DFT results

ωB97X-D3(BJ) predicts that the transition state of the gas-phase oxidative addition Cu(acac) + CH3OH → CuH(CH3O)(acac) (singlet path; acac: acetylacetonate) has an imaginary-mode wavenumber (magnitude) of 52 1/cm and a net charge of the first reactant fragment from Hirshfeld population analysis of 0.28 e. ωB97X-D3(BJ) gives the transition state of the gas-phase abstraction Ni(EtCp)2 + CH3 → Ni(cyclo[C(CHCH3)CHCHCHCH])(EtCp) + CH4 (doublet PES) (remark: spin-contaminated) an imaginary-mode wavenumber (magnitude) of 1406 1/cm, a net charge of the first reactant fragment from Hirshfeld population analysis of 0.02 e and a net unpaired spin population on the atoms from the first reactant of 1.58. ωB97X-D3(BJ) predicts that the transition state of the gas-phase protolysis MoO2(CH3O)Cl + CH3OH → MoO2(CH3O)2 + HCl (singlet path) has an imaginary-mode wavenumber (magnitude) of 625 1/cm and a net charge of the first reactant fragment from Hirshfeld population analysis of -0.06 e. ωB97X-D3(BJ) gives the transition state of the gas-phase protolysis Pt(MeCp)(CH3)3 + HBr → Pt(MeCp)(CH3)2Br + CH4 (step 2 of 2 on the singlet surface) an imaginary-mode wavenumber (magnitude) of 68 1/cm, an internuclear distance R(Pt–H) of the additional bond between the two reactant fragments of 1.96 Å, a Pt-H Mayer bond order (extra bond between the reactants) of 0.18 and a net charge of the first reactant fragment from Hirshfeld population analysis of 0.59 e. ωB97X-V predicts that the transition state for the gas-phase ligand-exchange reaction WH(O)Cl3 + AlH3 → WH2(O)Cl2 + AlH2Cl (on the singlet potential energy surface) has an imaginary-mode wavenumber (magnitude) of 91 1/cm and a net charge of the first reactant fragment from Hirshfeld population analysis of 0.10 e. ωB97X-D3(BJ) predicts that the transition state of the gas-phase abstraction Al(CH3CH(CH3)O)(CH3)2 + F → Al(CH3C(CH3)O)(CH3)2 + HF (doublet PES) has an imaginary-mode wavenumber (magnitude) of 334 1/cm, an internuclear distance R(Al–F) of the additional bond between the two reactant fragments of 1.82 Å, an Al-F Mayer bond order (extra bond between the reactants) of 0.65, a net charge of the first reactant fragment from Hirshfeld population analysis of 0.20 e and a net unpaired spin population on the atoms from the first reactant of 0.90. ωB97X-D3(BJ) predicts that the gas-phase protolysis transition state [MoI4···CH3CH(CH3)OH]‡ leading to Mo(CH3CH(CH3)O)I3 + HI (S = 1 pathway) has an imaginary-mode wavenumber (magnitude) of 778 1/cm, a net charge of the first reactant fragment from Hirshfeld population analysis of -0.04 e and a net unpaired spin population on the atoms from the first reactant of 1.94. ωB97X-D3(BJ) predicts that the transition state of the gas-phase protolysis SiH(N(CH3)2)3 + CH3OH → SiH(N(CH3)2)2(OCH3) + HN(CH3)2 (on the singlet potential energy surface) has an imaginary-mode wavenumber (magnitude) of 1030 1/cm and a net charge of the first reactant fragment from Hirshfeld population analysis of 0.09 e. ωB97X-D3(BJ) gives the Rh(CH2CHCH2)3 + HBr → Rh(CH2CHCH2)2Br + CH3CHCH2 TS (protolysis, gas phase) (on the singlet potential energy surface) an imaginary-mode wavenumber (magnitude) of 1117 1/cm and a net charge of the first reactant fragment from Hirshfeld population analysis of 0.33 e. ωB97X-D3(BJ) predicts that the ZrCl2F2 + HF → ZrClF3 + HCl TS (protolysis, gas phase) (on the singlet potential energy surface) has an imaginary-mode wavenumber (magnitude) of 466 1/cm and a net charge of the first reactant fragment from Hirshfeld population analysis of 0.05 e. ωB97X-D3(BJ) gives the transition state of the gas-phase ligand exchange SiHCl3 + Si(CH3)3(N(CH3)2) → SiHCl2N(CH3)2 + SiCl(CH3)3 (on the singlet potential energy surface) an imaginary-mode wavenumber (magnitude) of 136 1/cm and a net charge of the first reactant fragment from Hirshfeld population analysis of -0.17 e.